Calculated properties

rocksalt ZnTe in No. 225
functional: DFT (PBEsol)
density of electronic states g(E) within roughly 0.2 eV on either side of the Fermi level: 0.496 states/eV per atom
average Fermi velocity: 6.731 10⁵ m/s
E − E(P63mc, form 1): 228.3 meV per atom

ScCu2 in P6/mmm, at 3 GPa
functional: DFT (r2SCAN)
density of electronic states g(E) within roughly 0.2 eV on either side of the Fermi level: 0.678 states/eV per atom
average Fermi velocity: 4.681 10⁵ m/s

Hf3TaC4 in No. 123
functional: DFT (PBEsol)
density of electronic states g(E) within roughly 0.2 eV on either side of the Fermi level: 0.185 states/eV per atom
VRH shear modulus G: 210.1 GPa
Hill-averaged Young's modulus: 501.1 GPa
C11: 540.4 GPa
C12: 165.3 GPa
C13: 107.0 GPa

Zr2InC MAX phase in No. 194, biaxial ε_∥ = -3%, (0001) plane
functional: r2SCAN+rVV10
density of electronic states g(E) within roughly 0.2 eV on either side of the Fermi level: 0.274 states/eV per atom